First-principles data

PdAlTe₄ (C2/m, no. 12), ε_biax = -1.6% in the (001) plane by GGA-PBEsol => calculated VBM–CBM gap 0.00 eV